non-crystalline In–Ga–Zn oxide with [In]:[Ga]:[Zn] = 5:1:6, O atom (neighbours Zn at 1.96 Å (which has 4 O), Zn at 1.98 Å (4 O), Zn at 2.03 Å (4 O), In at 2.20 Å (5 O); 2.44 Å from the defect) at an O vacancy (charge 0; the missing O was bonded to 2 In and 2 Zn; nearest metals In at 1.6 Å, In at 1.9 Å, Zn at 2.3 Å, Zn at 2.7 Å and Zn at 2.9 Å) | r²SCAN with a full core hole (remark: such values missed their lab check; a learned potential made the glass) | O K-edge XAS onset shift vs. the same atom in the defect-free structure: -0.08 eV | O K-edge absorption centroid shift relative to the same atom without the defect: -0.44 eV
amorphous InGaZnO4 (cooled at 270 K/ps), O atom (of a hydroxyl; neighbours Ga at 1.88 Å (which has 4 O), In at 2.24 Å (6 O), Zn at 2.25 Å (5 O); H at 1.001 Å; 1.0 Å from the defect) at interstitial H (charge +1; as a hydroxyl; nearest metals Ga at 2.3 Å, Ga at 2.7 Å, Zn at 2.7 Å, In at 2.8 Å and Zn at 3.0 Å) | r²SCAN with a full core hole (remark: such values missed their lab check; a learned potential made the glass) | O K-edge XAS onset shift vs. the same atom in the defect-free structure: 2.05 eV | O K-edge absorption centroid shift relative to the same atom without the defect: 0.96 eV
amorphous In-Zn oxide (In:Zn = 2:1), O atom (of a hydroxyl; neighbours In at 2.08 Å (which has 5 O), In at 2.10 Å (5 O); H at 0.997 Å; 1.0 Å from the defect) at interstitial H (charge +1; as a hydroxyl; nearest metals Zn at 2.5 Å, In at 2.6 Å, In at 2.7 Å, In at 3.1 Å and Zn at 3.1 Å) | r²SCAN with a full core hole (remark: such values missed their lab check; a learned potential made the glass; includes a lasting rearrangement of the glass) | O K-edge XAS onset shift vs. the same atom in the defect-free structure: 1.16 eV | O K-edge absorption centroid shift relative to the same atom without the defect: 0.91 eV
amorphous In-Zn oxide (In:Zn = 5:1), O atom (of a hydroxyl; neighbours Zn at 1.96 Å (which has 4 O), In at 2.21 Å (6 O), In at 2.39 Å (6 O); H at 1.009 Å; 1.01 Å from the defect) at interstitial H (charge +1; as a hydroxyl; nearest metals Zn at 2.4 Å, In at 2.6 Å, In at 2.7 Å, In at 2.8 Å and Zn at 2.8 Å) | r²SCAN with a full core hole (remark: such values missed their lab check; a learned potential made the glass) | O K-edge XAS onset shift vs. the same atom in the defect-free structure: 2.24 eV | O K-edge absorption centroid shift relative to the same atom without the defect: 1.28 eV
amorphous gallium zinc oxide with an atomic Ga:Zn ratio of 2:1, O atom (of a hydroxyl; neighbours Ga at 1.88 Å (which has 4 O), Ga at 1.88 Å (4 O); H at 1.015 Å; 1.01 Å from the defect) at interstitial H (charge +1; as a hydroxyl; nearest metals Ga at 2.4 Å, Ga at 2.6 Å, Zn at 2.6 Å, Ga at 2.6 Å and Zn at 3.2 Å) | r²SCAN with half a core hole (remark: such values missed their lab check; a learned potential made the glass) | O K-edge XAS onset shift vs. the same atom in the defect-free structure: 1.65 eV | O K-edge absorption centroid shift relative to the same atom without the defect: 1.54 eV
amorphous gallium zinc oxide with an atomic Ga:Zn ratio of 5:1, O atom (neighbours Ga at 1.85 Å (which has 4 O), Ga at 1.96 Å (4 O), Zn at 2.01 Å (4 O), Ga at 2.25 Å (5 O); 3.12 Å from the defect) at an O vacancy (charge +2; the missing O was bonded to 1 Ga and 2 Zn; nearest metals Ga at 2.3 Å, Zn at 2.9 Å, Ga at 2.9 Å, Zn at 2.9 Å and Ga at 3.3 Å) | r²SCAN with half a core hole (remark: such values missed their lab check; a learned potential made the glass) | O K-edge XAS onset shift vs. the same atom in the defect-free structure: -0.09 eV | O K-edge absorption centroid shift relative to the same atom without the defect: 0.19 eV
non-crystalline In–Ga–Zn oxide with [In]:[Ga]:[Zn] = 2:1:1, O atom (of a hydroxyl; neighbours Ga at 1.89 Å (which has 4 O), In at 2.22 Å (6 O); H at 0.966 Å; 0.97 Å from the defect) at interstitial H (charge +1; as a hydroxyl; nearest metals Ga at 2.5 Å, In at 2.7 Å, In at 3.0 Å, In at 3.3 Å and Zn at 3.5 Å) | r²SCAN with half a core hole (remark: such values missed their lab check; a learned potential made the glass) | O K-edge XAS onset shift vs. the same atom in the defect-free structure: 2.39 eV | O K-edge absorption centroid shift relative to the same atom without the defect: 1.56 eV
amorphous indium gallium oxide with an atomic In:Ga ratio of 1:1, O atom (of a hydroxyl; neighbours Ga at 2.10 Å (which has 5 O), In at 2.19 Å (6 O), In at 2.28 Å (6 O); H at 0.975 Å; 0.98 Å from the defect) at interstitial H (charge +1; as a hydroxyl; nearest metals In at 2.5 Å, Ga at 2.7 Å, In at 2.7 Å, In at 2.8 Å and Ga at 2.9 Å) | r²SCAN with half a core hole (remark: such values missed their lab check; a learned potential made the glass) | O K-edge XAS onset shift vs. the same atom in the defect-free structure: 2.30 eV | O K-edge absorption centroid shift relative to the same atom without the defect: 1.20 eV
amorphous indium gallium oxide with an atomic In:Ga ratio of 2:1, O atom (neighbours Ga at 1.80 Å (which has 4 O), Ga at 1.81 Å (4 O); 1.99 Å from the defect) at an O vacancy (charge 0; the missing O was bonded to 2 In and 1 Ga; nearest metals In at 1.7 Å, In at 1.7 Å, Ga at 2.6 Å, Ga at 3.1 Å and Ga at 3.3 Å) | r²SCAN with a full core hole (remark: such values missed their lab check; a learned potential made the glass; it may ionize in a larger cell) | O K-edge XAS onset shift vs. the same atom in the defect-free structure: -0.75 eV | O K-edge absorption centroid shift relative to the same atom without the defect: 0.05 eV
amorphous indium zinc oxide with an atomic In:Zn ratio of 1:5, O atom (neighbours Zn at 1.99 Å (which has 4 O), Zn at 2.02 Å (4 O), Zn at 2.02 Å (4 O), In at 2.21 Å (5 O); 2.44 Å from the defect) at an O vacancy (charge +2; the missing O was bonded to 2 In and 2 Zn; nearest metals Zn at 2.0 Å, In at 2.4 Å, Zn at 2.6 Å, In at 2.9 Å and Zn at 3.3 Å) | LAK with a full core hole on r²SCAN geometries (remark: such values missed their lab check; a learned potential made the glass) | O K-edge XAS onset shift vs. the same atom in the defect-free structure: -0.44 eV | O K-edge absorption centroid shift relative to the same atom without the defect: 0.09 eV
non-crystalline In–Ga–Zn oxide with [In]:[Ga]:[Zn] = 3:2:1, O atom (of a hydroxyl; neighbours Zn at 1.97 Å (which has 5 O), Zn at 2.16 Å (4 O), In at 2.22 Å (6 O); H at 0.984 Å; 0.98 Å from the defect) at interstitial H (charge +1; as a hydroxyl; nearest metals Zn at 2.4 Å, In at 2.5 Å, Zn at 2.5 Å, Ga at 2.6 Å and Zn at 2.7 Å) | r²SCAN with a full core hole (remark: such values missed their lab check; a learned potential made the glass) | O K-edge XAS onset shift vs. the same atom in the defect-free structure: 2.11 eV | O K-edge absorption centroid shift relative to the same atom without the defect: 0.90 eV
amorphous In-Ga-Zn oxide (In:Ga:Zn = 1:4:1), O atom (neighbours Ga at 1.80 Å (which has 3 O), Ga at 1.95 Å (5 O), Zn at 1.95 Å (4 O); 2.7 Å from the defect) at an O vacancy (charge +2; the missing O was bonded to 1 In, 1 Ga and 1 Zn; nearest metals Ga at 2.4 Å, Zn at 2.6 Å, In at 2.6 Å, Ga at 2.8 Å and Ga at 2.9 Å) | r²SCAN with half a core hole (remark: such values missed their lab check; a learned potential made the glass) | O K-edge XAS onset shift vs. the same atom in the defect-free structure: -1.10 eV | O K-edge absorption centroid shift relative to the same atom without the defect: -0.22 eV
amorphous indium zinc oxide with an atomic In:Zn ratio of 1:1, hydroxyl's O at interstitial H (charge +1) | r²SCAN with a full core hole (remark: such values missed their lab check; a learned potential made the glass; some sites aren't minima in HSE06; some sites include a lasting rearrangement of the glass) | displacement of the oxygen K-edge absorption threshold energy from the same atom's defect-free value, maximum over 28 sites: 2.27 eV | 1σ dispersion of the change in onset position of the oxygen K absorption edge over 28 sites: 0.31 eV | mean shift of the O K-edge absorption onset for the 9 sites coordinated by 2 In and 1 Zn, relative to the same atom in the defect-free structure: 1.74 eV | mean O K-edge threshold shift with respect to the defect-free structure at the same site, 8 sites bonded to 3 In: 1.89 eV | mean shift of the O K-edge absorption onset for the 6 sites coordinated by 1 In and 2 Zn, relative to the same atom in the defect-free structure: 1.94 eV | mean O K-edge threshold shift with respect to the defect-free structure at the same site, 4 sites bonded to 3 Zn: 1.72 eV
amorphous In-Zn oxide (In:Zn = 1:2), O atom (of a hydroxyl; neighbours In at 2.10 Å (which has 6 O), Zn at 2.11 Å (4 O), Zn at 2.43 Å (5 O); H at 0.968 Å; 0.97 Å from the defect) at interstitial H (charge +1; as a hydroxyl; nearest metals Zn at 2.5 Å, In at 2.6 Å, Zn at 2.6 Å, Zn at 2.6 Å and In at 3.0 Å) | LAK with a full core hole on r²SCAN geometries (remark: such values missed their lab check; a learned potential made the glass; includes a lasting rearrangement of the glass) | O K-edge XAS onset shift vs. the same atom in the defect-free structure: 1.88 eV | O K-edge absorption centroid shift relative to the same atom without the defect: 0.63 eV
amorphous Ga-Zn oxide (Ga:Zn = 1:2), O atom (neighbours Zn at 1.88 Å (which has 4 O), Zn at 1.89 Å (3 O), Zn at 1.91 Å (4 O); 3.21 Å from the defect) at an O vacancy (charge 0; the missing O was bonded to 1 Ga and 3 Zn; nearest metals Zn at 1.6 Å, Zn at 1.7 Å, Ga at 1.8 Å, Zn at 2.3 Å and Zn at 3.5 Å) | LAK with a full core hole on r²SCAN geometries (remark: such values missed their lab check; a learned potential made the glass) | O K-edge XAS onset shift vs. the same atom in the defect-free structure: -0.13 eV | O K-edge absorption centroid shift relative to the same atom without the defect: 0.17 eV
non-crystalline In–Ga–Zn oxide with [In]:[Ga]:[Zn] = 4:1:1, O atom (neighbours Ga at 1.86 Å (which has 4 O), Zn at 2.02 Å (4 O), In at 2.24 Å (5 O), In at 2.43 Å (6 O); 2.14 Å from the defect) at an O vacancy (charge +2; the missing O was bonded to 2 In and 1 Ga; nearest metals In at 2.0 Å, Ga at 2.1 Å, In at 2.7 Å, Zn at 3.1 Å and Ga at 3.1 Å) | LAK with a full core hole on r²SCAN geometries (remark: such values missed their lab check; a learned potential made the glass) | O K-edge XAS onset shift vs. the same atom in the defect-free structure: 0.06 eV | O K-edge absorption centroid shift relative to the same atom without the defect: -0.50 eV
non-crystalline In–Ga–Zn oxide with [In]:[Ga]:[Zn] = 4:2:3, O atom (neighbours Zn at 1.91 Å (which has 4 O), Zn at 1.94 Å (4 O), In at 2.01 Å (5 O); 3.25 Å from the defect) at an O vacancy (charge +2; the missing O was bonded to 1 In, 1 Ga and 1 Zn; nearest metals Zn at 2.2 Å, In at 2.2 Å, Ga at 2.3 Å, Zn at 3.3 Å and In at 3.4 Å) | LAK with a full core hole on r²SCAN geometries (remark: such values missed their lab check; a learned potential made the glass) | O K-edge XAS onset shift vs. the same atom in the defect-free structure: -1.66 eV | O K-edge absorption centroid shift relative to the same atom without the defect: -0.04 eV
non-crystalline In–Ga–Zn oxide with [In]:[Ga]:[Zn] = 3:1:2, O atom (neighbours Zn at 2.05 Å (which has 4 O), In at 2.08 Å (5 O), In at 2.13 Å (5 O), Zn at 2.21 Å (4 O); 2.48 Å from the defect) at an O vacancy (charge +2; the missing O was bonded to 2 In and 1 Zn; nearest metals Zn at 2.2 Å, In at 2.3 Å, In at 2.4 Å, Zn at 2.7 Å and In at 3.0 Å) | r²SCAN with half a core hole (remark: such values missed their lab check; a learned potential made the glass; includes a lasting rearrangement of the glass) | O K-edge XAS onset shift vs. the same atom in the defect-free structure: -0.17 eV | O K-edge absorption centroid shift relative to the same atom without the defect: -0.14 eV
non-crystalline In–Ga–Zn oxide with [In]:[Ga]:[Zn] = 2:1:3, O atom (neighbours Ga at 1.85 Å (which has 4 O), Zn at 2.06 Å (3 O), In at 2.12 Å (5 O), Zn at 2.16 Å (4 O); 2.47 Å from the defect) at an O vacancy (charge 0; the missing O was bonded to 1 Ga and 2 Zn; nearest metals Ga at 1.4 Å, Zn at 1.5 Å, Zn at 2.1 Å, Zn at 3.1 Å and In at 3.5 Å) | r²SCAN with a full core hole (remark: such values missed their lab check; a learned potential made the glass) | O K-edge XAS onset shift vs. the same atom in the defect-free structure: 0.14 eV | O K-edge absorption centroid shift relative to the same atom without the defect: -0.05 eV
amorphous gallium zinc oxide with an atomic Ga:Zn ratio of 1:1, O atom (of a hydroxyl; neighbours Zn at 1.91 Å (which has 4 O), Zn at 1.99 Å (4 O), Ga at 2.35 Å (5 O); H at 0.993 Å; 0.99 Å from the defect) at interstitial H (charge +1; as a hydroxyl; nearest metals Zn at 2.2 Å, Zn at 2.5 Å, Ga at 2.7 Å, Zn at 2.7 Å and Ga at 2.8 Å) | LAK with a full core hole on r²SCAN geometries (remark: such values missed their lab check; a learned potential made the glass; includes a lasting rearrangement of the glass) | O K-edge XAS onset shift vs. the same atom in the defect-free structure: 1.63 eV | O K-edge absorption centroid shift relative to the same atom without the defect: 0.67 eV
amorphous In-Ga oxide (In:Ga = 1:5), O atom (neighbours Ga at 1.85 Å (which has 4 O), Ga at 1.90 Å (5 O), In at 2.10 Å (6 O); 2.37 Å from the defect) at an O vacancy (charge +2; the missing O was bonded to 1 In and 2 Ga; nearest metals In at 2.3 Å, Ga at 2.5 Å, Ga at 2.9 Å, Ga at 3.1 Å and Ga at 3.3 Å) | LAK with a full core hole on r²SCAN geometries (remark: such values missed their lab check; a learned potential made the glass; includes a lasting rearrangement of the glass) | O K-edge XAS onset shift vs. the same atom in the defect-free structure: -0.94 eV | O K-edge absorption centroid shift relative to the same atom without the defect: 0.24 eV
non-crystalline In–Ga–Zn oxide with [In]:[Ga]:[Zn] = 3:1:1, O atom (neighbours Ga at 1.86 Å (which has 4 O), Ga at 2.09 Å (4 O), In at 2.17 Å (6 O), In at 2.33 Å (6 O); 2.36 Å from the defect) at an O vacancy (charge 0; the missing O was bonded to 1 In and 2 Ga; nearest metals In at 1.5 Å, Ga at 1.6 Å, Ga at 2.4 Å, Zn at 2.7 Å and In at 3.4 Å) | LAK with a full core hole on r²SCAN geometries (remark: such values missed their lab check; a learned potential made the glass) | O K-edge XAS onset shift vs. the same atom in the defect-free structure: -0.17 eV | O K-edge absorption centroid shift relative to the same atom without the defect: -0.32 eV
non-crystalline In–Ga–Zn oxide with [In]:[Ga]:[Zn] = 2:3:1, O atom (neighbours Ga at 1.96 Å (which has 5 O), Zn at 2.06 Å (5 O), In at 2.11 Å (5 O), In at 2.32 Å (5 O); 2.42 Å from the defect) at an O vacancy (charge +2; the missing O was bonded to 2 In, 1 Ga and 1 Zn; nearest metals In at 2.1 Å, Ga at 2.2 Å, In at 2.3 Å, Zn at 2.6 Å and In at 3.2 Å) | LAK with a full core hole on r²SCAN geometries (remark: such values missed their lab check; a learned potential made the glass) | O K-edge XAS onset shift vs. the same atom in the defect-free structure: -0.12 eV | O K-edge absorption centroid shift relative to the same atom without the defect: -0.30 eV
non-crystalline In–Ga–Zn oxide with [In]:[Ga]:[Zn] = 1:3:6, O atom (neighbours Ga at 1.94 Å (which has 4 O), Zn at 1.96 Å (4 O), Zn at 1.97 Å (4 O), Zn at 2.01 Å (3 O); 2.57 Å from the defect) at an O vacancy (charge +2; the missing O was bonded to 4 Zn; nearest metals Zn at 2.4 Å, Zn at 2.8 Å, Zn at 3.0 Å, Zn at 3.1 Å and Ga at 3.6 Å) | r²SCAN with half a core hole (remark: such values missed their lab check; a learned potential made the glass; includes a lasting rearrangement of the glass) | O K-edge XAS onset shift vs. the same atom in the defect-free structure: 0.00 eV | O K-edge absorption centroid shift relative to the same atom without the defect: -0.26 eV